Simulation summary

formula, space group, system, functional, remark, result, measured
ZB AsGa(110) slab, -, 6.0 Å thick film, revTPSS, doubtful: it includes the strain energy of another functional's geometry, surface energy 0.6 J/m2, "surface energy 0.87 J/m² ((110) face, fracture energy, fracture experiments)"
NbMoCN, P63mc, -, PET-MAD-S 1.6 (machine-learned potential), -, elastic constant C44 187.7 GPa, -